[r²SCAN] Zn2GaSn in I-42d: CIE 1976 lightness = 88, CIELAB red-green coordinate a* = -1, CIELAB yellow-blue coordinate b* = 1, CIE 1976 a,b chroma = 2
[r²SCAN] Nb7Au in P4/mmm: reflectivity (450 nm) = 56 %, reflectivity (550 nm) = 65 %, reflectivity (633 nm) = 67 %, reflectivity (650 nm) = 67 %